DFT results

With PBEsol ΔSCF on r2SCAN+rVV10 geometries, we obtain for a C atom (in C14H17Ru; bonded to 2 H and 2 C; one of 2 alike) of the adsorbed product of the step Ru(EtCp)2 → C14H17Ru* + H* (Ru(EtCp)2 dissociates at a C-H bond of an ethyl's CH3) on Ru(0001) with one hcp-bound O atom per four top-layer Ru atoms (2×2 periodicity) (coverage 0.99 per nm²) (remark: its lab check passed, but had no case like this; the product may have lower forms) a C 1s BE (vs. E_F, one-point calibration to experiment) of 284.72 eV.
Calculations on a C atom (in a molecule with no bond to the surface; bonded to 2 H, C and Ru; one of 2 alike) of intact adsorbed (2,4-dimethylpentadienyl)(ethylcyclopentadienyl)ruthenium on OH-terminated α-cristobalite SiO2(101) bearing 4.9 single Si–OH groups per square nanometer (coverage 0.61 per nm²) with r2SCAN ΔSCF on r2SCAN+rVV10 geometries (remark: its lab check passed, but had no case like this) yield a binding energy E_b of the carbon 1s level with respect to the vacuum level of the surface without adsorbates (calibrated to one measured line) of 289.14 eV.
Calculations on a C atom (in C5H7O2; bonded to 3 H and C; one of 2 alike) of reacted acetylacetone (enol) (split into C5H7O2 (on In) and H (on O)) on pristine bixbyite-type In2O3(111) (coverage 0.56 per nm²) with PBEsol ΔSCF on r2SCAN+rVV10 geometries (remark: other products may be lower) yield a binding energy E_b of the carbon 1s level with respect to the vacuum level of the surface without adsorbates (calibrated to one measured line) of 290.18 eV.
Calculations on a C atom (in C2H5O; bonded to 3 H and C) of reacted SiMe3(OEt) (split into C3H9Si (on O) and C2H5O (on Mo)) on Mo(110)-(2×1)-O (θ = 1/2, 3-fold hollow sites) (coverage 0.89 per nm²) with r2SCAN ΔSCF on r2SCAN+rVV10 geometries (remark: its lab check passed, but had no case like this; other products may be lower) yield a C 1s BE (vs. E_F, one-point calibration to experiment) of 284.99 eV.
With r2SCAN ΔSCF on r2SCAN+rVV10 geometries, we obtain for a C atom (bonded to 2 H, C and Ga, and to Hf of the surface) of intact adsorbed GaEt3 on pristine monoclinic HfO2(-111) (coverage 0.76 per nm²) (remark: its lab check passed, but had no case like this) a binding energy E_b of the carbon 1s level with respect to the vacuum level of the surface without adsorbates (calibrated to one measured line) of 288.74 eV.
With HSE06 ΔSCF on r2SCAN+rVV10 geometries, we obtain for a C atom (bonded to 3 H and Al, and to Si of the surface) of intact adsorbed AlMe2Cl on bare β-Si3N4(0001) (coverage 0.67 per nm²) (remark: its lab check passed, but had no case like this; the surface is metastable, as it has a lower form; at best metastable, as a reacted form is lower) a binding energy E_b of the carbon 1s level with respect to the vacuum level of the surface without adsorbates (calibrated to one measured line) of 291.19 eV.
With r2SCAN ΔSCF on r2SCAN+rVV10 geometries, we obtain for a C atom (bonded to 2 C and O, and to Ta of the surface) of intact adsorbed acetylacetone (enol) on bare cubic TaN(100), distorted (coverage 0.65 per nm²) (remark: its lab check passed, but had no case like this; the thin slab distorts; the surface is metastable, as it has a lower form; the slab is probably too thin, so it may be 0.4 eV off; at best metastable, as a reacted form is lower) a C 1s BE (vs. E_F, one-point calibration to experiment) of 285.78 eV.
With r2SCAN ΔSCF on r2SCAN+rVV10 geometries, we obtain for a C atom (bonded to 3 H and C; one of 2 alike) of intact adsorbed AlMe2(OiPr) on bare Rh(111) (coverage 1.01 per nm²) (remark: its lab check passed, but had no case like this; partly dissociated, with a bond stretched by over 18%; at best metastable, as a reacted form is lower) a C 1s BE (vs. E_F, one-point calibration to experiment) of 284.31 eV.
With RPBE ΔSCF on r2SCAN+rVV10 geometries, we obtain for a C atom (in C3H9Si; bonded to 3 H and Si; one of 3 alike) of the adsorbed product of the step SiMe3(NMe2) → SiMe3* + NMe2* on Al(111) (clean surface) (coverage 0.91 per nm²) (remark: its lab check passed, but had no case like this; the product may have lower forms) a C 1s BE (vs. E_F, one-point calibration to experiment) of 283.94 eV.
With PBEsol ΔSCF on r2SCAN+rVV10 geometries, we obtain for a C atom (in C2H6AlO3; bonded to 3 H and Al) of the adsorbed product of the step O-AlMe2* + O3 → O-AlMe(OOOMe)* (earlier: AlMe3 monomer binds at O-H and loses Me as CH4) on hydroxylated α-Al2O3(0001) surface with 15.3 bridging OH groups per nm² (coverage 0.73 per nm²) (remark: its lab check passed, but had no case like this; the product may have lower forms) a binding energy E_b of the carbon 1s level with respect to the vacuum level of the surface without adsorbates (calibrated to one measured line) of 287.27 eV.
With r2SCAN ΔSCF on r2SCAN+rVV10 geometries, we obtain for a C atom (bonded to 3 H and Si; one of 3 alike) of intact adsorbed SiMe3(OMe) on uncovered (111) face of CoSi2 with a terminal silicon–cobalt–silicon trilayer (coverage 0.91 per nm²) (remark: its lab check passed, but had no case like this; the hole is probably overscreened in this small cell) a C 1s BE (vs. E_F, one-point calibration to experiment) of 284.39 eV.
With PBEsol ΔSCF on r2SCAN+rVV10 geometries, we obtain for a C atom (bonded to 3 H and N; one of 6 alike) of intact adsorbed HfCp(NMe2)3 on bare Cu(111) (coverage 0.67 per nm²) (remark: its lab check passed, but had no case like this) a C 1s BE (vs. E_F, one-point calibration to experiment) of 285.51 eV.
Calculations on a C atom (bonded to H, N and C, and to Al and Ru of the surface) of intact adsorbed pyridine on pristine RuAl(110) (coverage 1.00 per nm²) with PBEsol ΔSCF on r2SCAN+rVV10 geometries (remark: its lab check passed, but had no case like this) yield a C 1s BE (vs. E_F, one-point calibration to experiment) of 285.11 eV.
With PBEsol ΔSCF on r2SCAN+rVV10 geometries, we obtain for a C atom (in C5H8O2; bonded to 2 C and O) of reacted acetylacetone (enol) (inserted into a surface Si-Si bond) on Si(100)-2×1 surface saturated with H–Si–Si–NH2 dimers, all oriented the same way within a row (coverage 0.85 per nm²) (remark: other products may be lower) a binding energy E_b of the carbon 1s level with respect to the vacuum level of the surface without adsorbates (calibrated to one measured line) of 290.33 eV.
Calculations on a C atom (bonded to 3 H and Si; C-Si 1.88 Å; one of 4 alike) of gaseous (bis(trimethylsilyl)amido)diethylindium (InEt2(hmds)) (isolated molecule) with r2SCAN ΔSCF on r2SCAN+rVV10 geometries (remark: its lab check passed, but lacked some of these elements) yield a binding energy E_b of the carbon 1s level with respect to the vacuum level on a scale anchored to one measured peak of 289.26 eV, a shift in C 1s core ionisation energy relative to carbon attached to 4 H in CH4 gas of -1.58 eV, an initial-state term of ΔE_B(C 1s) relative to C attached to 4 H in CH4 gas of -0.48 eV and a core-hole screening part of the C 1s CLS relative to C coordinated to 4 H in an isolated CH4 molecule of -1.10 eV.
Calculations on a C atom (bonded to 3 H and C; C-C 1.53 Å; one of 2 alike) of gaseous N,N'-diisopropylacetamidine (HiPr-amd) (isolated molecule) with r2SCAN ΔSCF on r2SCAN+rVV10 geometries yield a binding energy E_b of the carbon 1s level with respect to the vacuum level on a scale anchored to one measured peak of 290.09 eV, a shift in C 1s core ionisation energy relative to carbon attached to 4 H in CH4 gas of -0.75 eV, an initial-state term of ΔE_B(C 1s) relative to C attached to 4 H in CH4 gas of 0.03 eV and a core-hole screening part of the C 1s CLS relative to C coordinated to 4 H in an isolated CH4 molecule of -0.78 eV.